First-principles data

Task: estimate the non-spin-polarized r²SCAN+rVV10//rev-vdW-DF2 in VASP result for the SiH2* → SiH* + H* reaction on CoSi2(111) (remark: the same calculation in rev-vdW-DF2 missed its lab check; these minima needn't be the lowest).
Answer: activation barrier of the forward step, referenced to the local minimum just before the saddle point 0.913 eV and Ea,rev from the local minimum directly following the TS 0.188 eV

Q: What does non-spin-polarized r²SCAN+rVV10//rev-vdW-DF2 in VASP give for SiCl2(ads) → SiCl(ads) + Cl(ads) on the Ru(0001) surface (remark: the same calculation in rev-vdW-DF2 missed its lab check; these minima needn't be the lowest)?
A: The activation barrier of the forward step, referenced to the local minimum just before the saddle point is 0.084 eV and the Ea,rev from the local minimum directly following the TS is 0.871 eV.